First-principles data

Br6PdSe2 (P-1) was studied in r2SCAN+rVV10 shifted to the HSE06 gap, where its principal refractive index at 589 nm (20° from a) equals 2.35, its refractive index approximately perpendicular to (001) at a wavelength of 589 nm equals 2.81 and its refractive index n at 17° from [010] (λ = 589 nm) equals 3.05.
Within r2SCAN shifted to the HSE06 gap, N3Rb3Tc (P2_1/c) is found to have a n at 589 nm along the indicatrix axis 30° from the crystallographic c axis of 2.08, a RI at 589 nm (along b) of 2.33 and a principal refractive index at 589 nm (35° from a) of 2.62.
Within r2SCAN shifted to the HSE06 gap, AgAl3As2Se2 (P-4m2) is found to have an ordinary refractive index at 589 nm of 2.88 and an index of refraction along c at a wavelength of 589 nm of 2.86.
Al2Cs2F2O3 (C2/m) was studied in r2SCAN shifted to the HSE06 gap, where its RI at 589 nm (along b) equals 1.57, its principal refractive index at 589 nm (19° from a) equals 1.57 and its n at 589 nm along the indicatrix axis 18° from the crystallographic c axis equals 1.58.
Within r2SCAN shifted to the HSE06 gap, CaIn4O8Sr (R3m) is found to have an ordinary refractive index at 589 nm of 2.05 and an index of refraction along c at a wavelength of 589 nm of 2.04.
LiTlSrF6 (P312) was studied in r2SCAN shifted to the HSE06 gap, where its ordinary refractive index at 589 nm equals 1.52 and its index of refraction along c at a wavelength of 589 nm equals 1.50.
C9H15N3O (P-1) was studied in r2SCAN+rVV10 shifted to the HSE06 gap, where its n at 589 nm along the indicatrix axis 19° from the crystallographic c axis equals 1.57, its principal refractive index at 589 nm (43° from a) equals 1.72 and its refractive index n at 37° from [010] (λ = 589 nm) equals 1.89.
Within r2SCAN+rVV10 shifted to the HSE06 gap, Br2Cl2K2Pd (Pmm2) is found to have a refractive index along the a axis at 589 nm of 1.65, a RI at 589 nm (along b) of 1.94 and an index of refraction along c at a wavelength of 589 nm of 1.93.
AgLuS3Sr (C2/m) was studied in r2SCAN shifted to the HSE06 gap, where its n(589 nm) nearly ⊥ bc equals 2.53, its n at 589 nm along the indicatrix axis 6° from the crystallographic c axis equals 2.58 and its RI at 589 nm (along b) equals 2.60.
O7P2PbTl2 (R32) was studied in r2SCAN shifted to the HSE06 gap, where its ordinary refractive index at 589 nm equals 2.01 and its index of refraction along c at a wavelength of 589 nm equals 1.92.
MgSe2Zn (Pmn2_1) was studied in r2SCAN+rVV10 shifted to the HSE06 gap, where its refractive index along the a axis at 589 nm equals 2.40, its RI at 589 nm (along b) equals 2.37 and its index of refraction along c at a wavelength of 589 nm equals 2.38.
C18H26N2O14S2 (P-1) was studied in r2SCAN+rVV10 shifted to the HSE06 gap, where its refractive index n at 18° from [010] (λ = 589 nm) equals 1.55, its principal refractive index at 589 nm (17° from a) equals 1.80 and its n at 589 nm along the indicatrix axis 31° from the crystallographic c axis equals 1.87.
Within r2SCAN shifted to the HSE06 gap with spin–orbit coupling, Cl2Yb (Pbca) is found to have a refractive index along the a axis at 589 nm of 1.92, a RI at 589 nm (along b) of 1.93 and an index of refraction along c at a wavelength of 589 nm of 1.93.
Within r2SCAN shifted to the HSE06 gap, CaHfO3 (R-3) is found to have an ordinary refractive index at 589 nm of 1.94 and an index of refraction along c at a wavelength of 589 nm of 1.88.
CaSbO2Cl (Cmcm) was studied in r2SCAN shifted to the HSE06 gap, where its refractive index along the a axis at 589 nm equals 2.10, its RI at 589 nm (along b) equals 2.00 and its index of refraction along c at a wavelength of 589 nm equals 2.11.
Within r2SCAN+rVV10 shifted to the HSE06 gap, CeCl2LaSi (P3m1) is found to have an ordinary refractive index at 589 nm of 2.48 and an index of refraction along c at a wavelength of 589 nm of 3.35.